At the scalar-relativistic r²SCAN level, an isolated pair of neutral Mg and Bi atoms (lowest electronic state found, head-on collision, by centre-of-mass energy) (remark: not checked against measurements; lacks spin-orbit coupling, which matters here) shows a distance of closest approach at 1 eV of 2.166 Å, a distance of closest approach at 3 eV of 1.970 Å, a distance of closest approach at 10 eV of 1.677 Å, a distance of closest approach at 30 eV of 1.372 Å and a distance of closest approach at 100 eV of 1.064 Å. At the a mean-field microkinetic model on optB88-vdW//rev-vdW-DF2 (worse than guessing on published processes) level, Ru thermal ALD on Ru(0001) with Ru(Me-amd)2(CO)₂ as the precursor and N₂O as the co-reactant (doses: 10 Pa for 2 s then 100 Pa for 10 s, with 5 s purges, Me-amd: N,N'-dimethylacetamidinate) (remark: this model missed its lab check; the model has no sink for the precursor's carbon, so any that stays limits growth; self-limited growth, with solid C favoured) shows a net growth per cycle (GPC) of Ru at 200 °C of 0.73 atoms/nm². At the r²SCAN+rVV10 level, a free-standing (101) film of 5 cation layers cut from tetragonal (P42/nmc) HfO2 (indexed on a 3.6 × 3.6 × 5.2 Å cell, with 3 HCl taken up on each face per 45 Å² cell) (remark: not checked against measurements; it may have no barrier to the lower form; only metastable) shows a γ_surf (mean of both faces, relative to the crystal and free HCl at 0 K) of 0.05 J m⁻², an E_rel w.r.t. monoclinic P21/c bulk and HCl(g) at 0 K of 141.1 meV per cation, a reaction energy per HCl taken up by the bare film (negative if exothermic) of -1.403 eV and an E_rel with respect to the lowest minimum located for this film of 64 meV per cation. At the r2SCAN level, oxygen vacancy (V_O) close to the interface between amorphous Al₂O₃ and amorphous SiO₂ (1.2 Å into the amorphous Al2O3 from interface 1, at a site bonded to 3 Al, Fermi level at the VBM of amorphous Al2O3, against O2 molecules) (remark: one site in one model; a nearby site is lower; a lower state of another sort isn't counted; includes a wider rearrangement of the stack; a lower structure may be missing; not checked against measurements) shows a ΔHf (q = +2) of 1.22 eV. At the r²SCAN ΔSCF on r²SCAN+rVV10 geometries level, a C atom (in CH3; bonded to 3 H, and to In of the surface) of reacted AlMe3 (split into C2H6Al (on O and Zn) and CH3 (on In)) on bare amorphous InGaZnO4 (coverage 0.86 per nm²) (remark: its lab check passed, but had no case like this; one small patch, and a learned potential made the glass; other products may be lower) shows a binding energy Eb of the carbon 1s level with respect to the vacuum level of the surface without adsorbates (calibrated to one measured line) of 289.48 eV. At the HSE06 ΔSCF on r²SCAN+rVV10 geometries level, an In atom (in C2H6InO3; bonded to 2 O and C, and to 2 O of the surface) of the adsorbed product of the step O-InMe2* + O3 → O-InMe(OOOMe)* (earlier: InMe3 binds at O-H and loses Me as CH4) on α-cristobalite SiO₂(101) with 4.9 Q³ silanols/nm² (coverage 0.61 per nm²) (remark: its lab check passed, but had no case like this; its calibration, in a metal, may not carry over; the product may have lower forms) shows a binding energy Eb of the indium 3d5/2 level with respect to the vacuum level of the surface without adsorbates (calibrated to one measured line) of 451.05 eV. At the r²SCAN + T-matrix and Boltzmann transport level, magnesium at a substitutional site in C (Fd-3m, cubic) (charge +1, 3 unpaired electrons, no free-carrier scattering, 1e20 defects/cm³) (remark: this method missed its lab check on dopants that give free carriers; leaves out scattering by the defect's spin or reorientation) shows an average defect scattering rate of 4 THz phonons from mass contrast alone of 0.047 ns⁻¹, an average defect scattering rate of 6 THz phonons from mass contrast alone of 0.27 ns⁻¹, an average defect scattering rate of 8 THz phonons from mass contrast alone of 1.0 ns⁻¹, an average defect scattering rate of 12 THz phonons from mass contrast alone of 10 ns⁻¹, an average defect scattering rate of 16 THz phonons from mass contrast alone of 64 ns⁻¹ and an average defect scattering rate of 24 THz phonons from mass contrast alone of 49 ns⁻¹. Measurements on Si (Fd-3m) find a defect level above the valence band of 0.42 eV (for Be, acceptor). According to DD-RSH-CAM, beryllium at a substitutional site in diamond cubic Si (Fd-3m, cubic) (remark: may be too deep) has an acceptor ionization energy (0/1-) of 0.31 eV, a (0/1-) acceptor level below the conduction band of 0.78 eV, a (1-/2-) double acceptor level above the valence band of 0.57 eV and a (1-/2-) double acceptor level below the conduction band of 0.52 eV. At the optB86b-vdW level, a three-layer MoSe₂/WSe₂/MoSe₂ van der Waals heterostructure in the AbA CaC AcA configuration (listed from the bottom up) (sites lettered from the bottom, anions in capitals, strained to a common lattice) (remark: not checked against measurements) shows a lattice constant of 3.293 Å, an interlayer E_bind (per interface) of 25.06 meV Å⁻², an electrostatic potential difference (vacuum above minus vacuum below) of 51.8 mV and a 2D sheet polarization normal to the plane (positive toward the top) of 0.459 pC/m. At the HISS level, chlorine substituting for oxygen in amorphous indium gallium zinc oxide (In:Ga:Zn = 1:2:1) (at an O site originally bonded to Zn at 1.93 Å, Zn at 1.94 Å, Zn at 2.01 Å, Ga at 2.02 Å) (remark: a learned potential made the glass; not checked against measurements; one site in one model) shows an O-vacancy filling reaction energy vs. ½Cl₂ (q_empty = 0, q_filled = +1, EF at CBM, favorable below zero) of -2.77 eV and an O-vacancy filling reaction energy vs. ½Cl₂ (q_empty = +2, q_filled = +1, EF at CBM, favorable below zero) of -3.04 eV. According to PBEsol ΔSCF on r²SCAN+rVV10 geometries, a surface Si atom (bonded to 3 Co and 3 Si, and to C of the adsorbate; level with the adsorbate-free surface's top heavy atom) beside intact adsorbed CH2 on clean CoSi₂(111) surface with Si–Co–Si trilayer termination (coverage 0.91 per nm²) (remark: its lab check passed, but had no case like this) has a Si 2p3/2 binding energy (referenced to the Fermi level, calibrated to one measured line) of 99.07 eV and a Si 2p3/2 chemical shift referenced to the substrate's own Si 2p3/2 line of -0.51 eV. According to DD-r²SCAN, Ni on In's site in bixbyite In2O3 (Ia-3) (on the In site with 6 O neighbours at a mean 2.18 Å, net spin 1 μB at charge 0 and 2 μB at charge -1) (remark: such values missed their lab check) has a full width at half maximum of the emission band at 0 K for electron capture at charge 0 of 0.58 eV. At the ωB97M-V//PBE0-D3(BJ) level, the gas-phase reaction SiH(CH3)3 → Si(CH3)2 + CH4 (remark: not checked against measurements) shows an enthalpy of reaction at 298 K of 217.6 kJ mol⁻¹. According to PBEsol on r²SCAN+rVV10 geometries, an isolated slab with 6 metal-atom layers built from bulk P42/nmc Hf₀.₅Zr₀.₅O₂ in the (110) orientation (indexed on a 3.6 × 3.6 × 5.2 Å cell, Hf and Zr in alternate planes, at +1.5% biaxial strain, bare, held to its symmetry) (remark: not checked against measurements) has a bulk energy change from the unstrained monoclinic (P21/c) phase to the parent crystal at the slab's strain of 130.2 meV per cation. According to r²SCAN+rVV10//rev-vdW-DF2, Ru(CH3NC(CH3)NCH2) adsorbed on Ru/Si-terminated CsCl-type RuSi(110) (remark: the same calculation in rev-vdW-DF2 missed its lab check) has a formation energy relative to Ru(s), CH₄(g), NH₃(g) and H₂(g) of 5.45 eV. According to r²SCAN with semicore states, a Ga atom (bonded to 4 O at 1.81 to 1.85 Å) in amorphous Ga-Zn oxide (Ga:Zn = 5:1) (defect-free, quenched sample 1) (remark: such values missed their lab check; a learned potential made the glass) has a ⁷¹Ga quadrupolar coupling constant C_Q of -10.9 MHz. According to r²SCAN+rVV10, wurtzite GaN with Zn on 16.7% of the cation sites and Zr on 16.7% of the cation sites (stress-free, one quasi-random Ga32Zn8Zr8N48 cell, single domain) (remark: not checked against measurements) has an elastic modulus C11 of 292 GPa, an elastic modulus C12 of 138 GPa, an elastic modulus C13 of 116 GPa, an elastic modulus C33 of 269 GPa and an elastic modulus C44 of 76 GPa. According to rev-vdW-DF2, N₂O/Ir(111) (remark: this method missed its lab check on binding energies) has a harmonic free energy of adsorption at 10 Pa and 200 °C of 0.60 eV, a harmonic free energy of adsorption at 10 Pa and 300 °C of 0.84 eV and a harmonic free energy of adsorption at 10 Pa and 400 °C of 1.08 eV. According to HSE06, a silicon vacancy defect paired with an oxygen interstitial in beta-Si₃N₄ (charge +3, spin 1/2, about C1 symmetry, nucleus: N with 1 N at 1.35 Å and 2 Si at 1.79 to 1.89 Å, 1.35 Å from the atom with the most spin) has a local p-channel spin population (PAW-sphere projection) of 0.152 electrons. According to PBEsol ΔSCF on r²SCAN+rVV10 geometries, a C atom (bonded to 3 C and Sr; one of 10 alike) of gaseous bis(pentamethylcyclopentadienyl)strontium (Sr(C5Me5)2) (isolated molecule) (remark: its lab check passed, but lacked some of these elements) has a C 1s binding energy (referenced to the vacuum level, calibrated to one measured line) of 288.94 eV and a C 1s binding energy shift relative to C bonded to 4 H in gas-phase CH₄ of -1.90 eV. At the r²SCAN+rVV10 level, polar orthorhombic (Pca21) HfO2 with Al on 12.5% of the cation sites and Nb on 12.5% of the cation sites (stress-free, one quasi-random Hf24Al4Nb4O64 cell, uniform polarization reversal through the tetragonal structure) (remark: the tetragonal structure is distorted) shows an average volume per cation in the transition-state structure of 33.10 Å³ and a theoretical electronic band gap (at the transition state) of 3.55 eV. At the r²SCAN+rVV10 level, the reaction Mo(C6H6)2 → C12H11Mo* + H* (by C-H scission) at a full inhibitor layer of bis(dimethylamino)dimethylsilane (bound by SiMe2(NMe2)2 → SiC4H12N* + C2H6N*; 1.3 per nm²), less one molecule per cell, on clean W(110) (1.48 nm² cell) shows a net Bader charge of the reacting W atom at the TS of 0.33 e, a net Bader charge of the reacting C atom at the TS of -0.47 e and a net Bader charge of the reacting H atom at the TS of -0.18 e. At the ωB97M-V/SMD//B3LYP-D4 level, the aqueous reaction H14F2Si10 (SMILES F[Si]1(F)[SiH]2[SiH2][SiH]3[SiH2][SiH]([SiH2]2)[SiH2][SiH]1[SiH2]3) + H2O2 → H14F2OSi10 (SMILES F[Si]1(F)O[SiH]2[SiH2][SiH]3[SiH2][SiH]([SiH2]2)[SiH2][SiH]1[SiH2]3) + H2O (undissociated molecules at 1 mol/L in pure water, no explicit solvent) (remark: checked against only a few measurements) shows a free energy of reaction ΔGr (T = 25 °C) of -519.0 kJ mol⁻¹ and a ΔE_elec of reaction of -535.6 kJ mol⁻¹. According to B2GP-PLYP-D3(BJ)//ωB97X-D3(BJ), gaseous SiF2(OSiH3) (name: difluoro(siloxo)silicon) (remark: not checked against measurements) has an ionization energy without geometry relaxation of 9.59 eV, an adiabatic ionization potential of 7.83 eV, an EA_v of 1.25 eV, an EA_adiab of 2.13 eV and an anion vertical detachment energy of 3.18 eV.